Computed values

Calculations on HfZr₂VO₈ in Amm2 with r2SCAN+rVV10 (remark: doubtful) yield a spin polarisation near the Fermi level of 99.96 %.